DFT results

[HSE] an N dangling bond (backed by two Si) with added H near the interface of Si3N4 on Si(001), 3.1 Å into the amorphous Si3N4 from interface 1 (remark: one site in one model; a lower structure may be missing; not checked against measurements): binding energy (positive if bound) relative to interstitial H 4.3 Å into the amorphous Si3N4 (Fermi level at the VBM of Si) = 1.72 eV, binding energy (positive if bound) relative to interstitial H 4.3 Å into the amorphous Si3N4 (Fermi level at mid-gap of Si) = 1.72 eV, binding energy (positive if bound) relative to interstitial H 4.3 Å into the amorphous Si3N4 (Fermi level at the CBM of Si) = 1.72 eV